Computed values

DFT (PBEsol) gives cubic Ru3Sn7 [Im-3m, No. 229] a formation energy of -0.23 eV per atom. r2SCANh predicts that rock-salt YS [Fm-3m] has a formation energy of -2.27 eV per atom. DFT (PBEsol) predicts that monoclinic KCu4AsS4 [P2_1, No. 4] has a formation energy of -0.40 eV per atom. r2SCAN meta-GGA predicts that marcasite-type RuP2 has a formation energy of -0.68 eV per atom.